{"formula": "Na2NiHfO4", "sg": "P2/m, monoclinic", "case": "transition: Néel", "xc": "r2SCAN+U fit to orders", "T_N^MF (total-energy mapping) [K]": 24, "Curie-Weiss temperature from energy mapping [K]": 5}